Within MS2, B2 W0.5Mo0.5 (Pm-3m) (remark: without LO-TO splitting) is found to have a highest Γ-point phonon frequency of 192 1/cm.
Nb2W2CN3 (Cmmm) was studied in PET-MAD-S 1.6 (machine-learned potential) (remark: without LO-TO splitting), where its highest Γ-point phonon frequency equals 734 1/cm.
wurtzite CdSe was studied in DFT (LDA) (remark: without LO-TO splitting), where its highest Γ-point phonon frequency equals 193 1/cm.
An atomically thin sheet of WS2 (tungsten sulfide) was studied in MACE-MPA-0 (machine-learned potential) (remark: without LO-TO splitting), where its highest Γ-point phonon frequency equals 421 1/cm.